Calculated properties

[r2SCAN] Ca2BiScO6 [P2_1/c, monoclinic]: formation energy = -2.7 eV/atom